Computed values

Calculations on IrPtGe₂Si₂ (space group R3̄m) with MACE-MPA-0 (machine-learned potential) (remark: without LO-TO splitting) yield a highest phonon wavenumber at q = 0 (without LO–TO splitting) of 286 cm^-1.

With rev-vdW-DF2, we obtain for iodine(V) fluoride (space group Cmc2₁) (pressurized to 1 GPa) a computed direct band gap of 4.209 eV.

With MS0, we obtain for MgPt₂Al (space group P4/mmm) (uniaxial strain ε = +1% along [001]) a volume of 14.7 A^3/atom.

With DFT (PBEsol), we obtain for ScRhSnAl₄ (space group P4/mmm) ((100) plane strained biaxially by +1%) a N(E) within ~0.2 eV of EF of 0.353 states/eV per atom, an E_strained − E_unstrained of 2.464 meV/atom and an average of the two in-plane principal stresses (tension taken as positive) of 2.146 GPa.